First-principles data

Crystal; System; Method; Remark; Ir 4f7/2 core-level binding energy relative to EF (calibrated against one experimental peak) [eV]; Ir 4f7/2 core-level shift with respect to the substrate line [eV]; Initial-state Ir 4f7/2 chemical shift referenced to the substrate signal [eV]; ΔBE_final(Ir 4f7/2) vs. substrate peak [eV]
bare Ir(111); "surface Ir atom (bonded to H and 9 Ir, and to C and B of the adsorbate; 0.1 Å above the adsorbate-free surface's top heavy atom) beside reacted BMe3 (split into C2H6B (on Ir) and CH3 (on Ir)), coverage 0.98 per nm²"; r2SCAN ΔSCF on r2SCAN+rVV10 geometries; "its lab check passed, but had no case like this; other products may be lower"; 60.66; -0.15; -0.18; 0.03